Ta2NbMo3 (space group P4/mmm, #123) was studied in r2SCAN meta-GGA, where its E_form equals -0.18 eV atom⁻¹. Within r2SCAN meta-GGA, Cs2LiAu3F12 (space group R-3, #148) is found to have an E_form of -1.95 eV atom⁻¹. Within r2SCAN+rVV10, KAt (space group Fm-3m, #225) is found to have an E_form of -1.49 eV atom⁻¹. ZnSnSb2 (space group P-4m2, #115) was studied in r2SCAN+rVV10, where its E_form equals -0.08 eV atom⁻¹.